## Cu$_{2}$SnBi in P$\bar{6}$m2, hexagonal
PET-OMat-S (machine-learned potential) results
configurational energy relative to the ordered P$\bar{3}$m1 structure containing 50% unlike pairs: -3.328 meV atom⁻¹

## ordered In$_{0.5}$Sc$_{0.5}$N in P$\bar{6}$m2, hexagonal
RPA@r²SCAN results
configurational energy relative to the ordered P$\bar{3}$m1 structure containing 50% unlike pairs: 23.72 meV atom⁻¹